Within DD-PBE0 on HSE06 geometries, substitutional gallium on the indium site in bixbyite In2O3 (charge +1, spin 1/2, on the In site with 6 O at a mean 2.18 Å, about C1 symmetry, nucleus: In with 6 O at 2.11 to 2.34 Å, 2.34 Å from the atom with the most spin) (remark: the isotropic part lacks core polarization) is found to have an isotropic part of the ¹¹⁵In hyperfine interaction of -37.2 MHz and an axial hyperfine parameter b for indium-115 (with A∥ = a + 2b) of -1.99 MHz.

Within DD-PBE0 on HSE06 geometries, Zn on Ga's site in InGaZnO4 (P2/m) (Ga and Zn ordered in rows, charge +1, spin 1, about Cs symmetry, nucleus: In with 6 O at 2.14 to 2.24 Å, 3.28 Å from the atom with the most spin, mean of 2 alike) (remark: the isotropic part lacks core polarization) is found to have an isotropic part of the ¹¹⁵In hyperfine interaction of -12.3 MHz and an axial hyperfine parameter b for indium-115 (with A∥ = a + 2b) of 0.22 MHz.